Computed values

Q: What does DFT-r2SCAN give for a pair of substitutional Ti and F atoms on the Cu sublattice of copper (Cu) (No. 225) (supercell size 108 sites, actual separation 4.43 Å, lattice-site separation 4.37 Å, 1 shared neighboring host atom)?
A: The d<sub>min</sub>(F-Cu) is 2.20 Å and the off-centre shift of fluorine relative to its lattice site is 0.44 Å.